| Compound | Symmetry | Method | a-axis lattice thermal conductivity at 300 K (r2SCAN, phonon BTE) [W/(m K)] | κ$_{lat}$,b (300 K, BTE, r2SCAN) [W/(m K)] | r2SCAN BTE lattice thermal conductivity along c at 300 K [W/(m K)] | Phonon mean free path at 50% cumulative lattice thermal conductivity at 300 K (BTE, r2SCAN) [nm] | Lattice contribution to the thermal conductivity at 300 K (directional average, single isotope per element, r2SCAN + BTE) [W/(m K)] | τ$_{4ph}$⁻¹/τ$_{tot}$⁻¹ for heat-carrying modes (r2SCAN-BTE, T = 300 K) [%] |
|---|---|---|---|---|---|---|---|---|
| Cu$_3$TaSe$_3$S | R3m, #160 | r2SCAN meta-GGA | 5.26 | 5.26 | 4.92 | 103.0 | 5.21 | 10.0 |
| Sr$_5$P$_8$ | C2/m, #12 | r2SCAN+rVV10 | 3.06 | 3.09 | 3.34 | 34.1 | 3.19 | 8.2 |
| HfW$_2$O$_8$ | C2/c, #15 | r2SCAN meta-GGA | 2.43 | 1.96 | 2.63 | 5.9 | 2.37 | 12.8 |
| NaSnP | P63mc | r2SCAN+rVV10 | 5.16 | 5.16 | 1.67 | 24.3 | 4.16 | 14.8 |
| NaAlPH | P6$_3$mc, #186 | r2SCAN+rVV10 | 6.67 | 6.67 | 3.06 | 13.1 | 5.47 | 30.6 |
| Cd$_2$ZnO$_3$ | Imm2, #44 | r2SCAN meta-GGA | 12.30 | 9.03 | 9.93 | 36.9 | 10.72 | 15.6 |
| SrZnO$_2$ | Pnma, #62 | r2SCAN meta-GGA | 5.28 | 6.50 | 3.90 | 24.9 | 5.28 | 5.6 |
| Zn$_2$SiO$_4$-III | Pnma, #62 | r2SCAN meta-GGA | 8.86 | 12.90 | 12.85 | 117.4 | 11.85 | 8.0 |